formula; space group; measured; method; result
Be3Au4; R-3m, no. 166; -; DFT-r2SCAN; "mass density 13.85 g cm⁻³; E_coh 3.68 eV per atom; DOS at the Fermi level 0.299 per eV per atom"
Nb4SiC3; P63/mmc; -; DFT-r2SCAN; "mass density 7.19 g cm⁻³; energy above the convex hull of competing phases 57 meV atom⁻¹; E_coh 7.27 eV per atom; DOS at the Fermi level 0.45 per eV per atom"
Pt3ZnO4; P2/m, no. 10; -; DFT-r2SCAN; "mass density 12.35 g cm⁻³; energy above the convex hull of competing phases 77 meV atom⁻¹; E_coh 4.43 eV per atom; DOS at the Fermi level 0.15 per eV per atom"
ordered NiIn0.5Ga0.5; P-6m2, no. 187; -; DFT-r2SCAN; "mass density 8.06 g cm⁻³; energy above the convex hull of competing phases 45 meV atom⁻¹; E_coh 3.89 eV per atom; DOS at the Fermi level 0.36 per eV per atom"
PdSr2O3; Immm, no. 71; density = 6.06 g/cm³ (X-ray density, X-ray powder diffraction); r2SCAN+rVV10; "mass density 6.13 g cm⁻³; energy above the convex hull of competing phases -39 meV atom⁻¹; E_coh 5.14 eV per atom"
Cu21OTe16; Pm; -; DFT-r2SCAN; "mass density 7.14 g cm⁻³; energy above the convex hull of competing phases 37 meV atom⁻¹; E_coh 3.27 eV per atom; DOS at the Fermi level 0.37 per eV per atom"
Ga2MgO4; Imma, no. 74; Ga2MgO4 (spinel, Fd-3m): density = 5.298 g/cm³ (X-ray density); DFT-r2SCAN; "mass density 5.30 g cm⁻³; energy above the convex hull of competing phases 7 meV atom⁻¹; E_coh 5.06 eV per atom"
FeMn3; Pm-3n, no. 223; -; DFT-r2SCAN; "mass density 6.91 g cm⁻³; energy above the convex hull of competing phases 145 meV atom⁻¹; E_coh 3.44 eV per atom; DOS at the Fermi level 0.79 per eV per atom"